First-principles data

| Formula | Symmetry | Case | Method | Remark | Result | observed |
|---|---|---|---|---|---|---|
| ilmenite-type O3SnZn | R-3 | - | DFT (PBEsol) | - | mean clamped-ion dielectric constant 4.819; n∞ (orientational average) 2.195 | - |
| cubic Heusler GeMn3(110) surface | - | 8.0 Å thick layer | DFT (PBEsol) | - | surface energy per unit area 2.64 J m-2 | - |
| NaLiNb2O6 | R3 | - | revPBE | doubtful: it includes the strain energy of another functional's geometry | E_form -2.56 eV per atom | - |
| Nb2P3Ta | P-6m2 | - | DFT (PBE) | - | unit cell dimension a 3.329 Å; lattice parameter c 10.01 Å | - |
| HfO4Sn | Cmmm | - | DFT (PBEsol) | - | atomic volume 12.3 Å^3/atom | - |
| stishovite (O2Si) | - | (001) surface plane, 4.0 Å thick layer | DFT (PBEsol) | - | surface energy per unit area 3.16 J m-2 | O2Si (amorphous): mean surface energy 0.26 J/m² (296 K, total surface energy, anhydrous, heat of solution) |
| ordered Si0.5Ge0.375Sn0.125 | Pm | - | DFT (PBEsol) | - | unit cell dimension a 6.583 Å; b 3.984 Å; lattice parameter c 6.908 Å; crystal density 4.114 g/cm^3; average nearest-neighbour interatomic distance 2.403 Å; mean interatomic distance between tin and its 4 nearest neighbouring atoms 2.570 Å | - |
| CrF6Li2(100) surface | P4_2/mnm | 9.1 Å thick layer | DFT (PBEsol) | - | WF 7.84 eV | - |
| Se3SnTeZr | P3m1 | Sb_Sn, 1 of 4 replaced | rev-vdW-DF2 | doubtful: it includes the strain energy of another functional's geometry | ΔE_sub 0.57 eV | - |
| anatase HfO2 | - | neutral V_Hf, 30-atom host supercell | DFT (PBE) | - | cell spin magnetic moment 4 μB; largest local magnetic moment (spin contribution) 0.569 μB | - |
| CdHgIP | Pmm2 | neutral V_Hg, 32-atom simulation cell, with respect to the elemental phases | DFT-LDA | doubtful: it includes the strain energy of another functional's geometry | formation energy E_f 2.38 eV | - |
| Al5CuMoW | P4/mmm | Ni_Cu, 1 of 4 replaced | optB88-vdW | doubtful | density of electronic states g(E) within roughly 0.4 eV on either side of the Fermi level 0.305 states/eV per atom | - |
| BiInSe2Te | R3m | two-dimensional crystal, 1L | PET-OMAD-S+D3(BJ) (machine-learned potential) | - | cleavage energy Ecl 0.70 J m-2 | - |
| GeMgO6SiZn | R3 | - | LAK | doubtful: it includes the strain energy of another functional's geometry | enthalpy of mixing ΔH_mix from the R3 end members MgZnGe2O6 and MgZnSi2O6 7.088 meV per atom | - |
| Lu2NbO8Ta | P2 | neutral Ta_Lu (site 1 of 2), 24-atom simulation cell, with respect to the elemental phases | DFT (PBE) | - | formation energy E_f 4.95 eV | - |
| Bi2Ga2InSb | P3m1 | neutral V_Bi (next to 3 Ga and 1 In), 24-atom host supercell | LAK | - | density of electronic states g(E) within roughly 0.4 eV on either side of the Fermi level 0.203 states/eV per atom | - |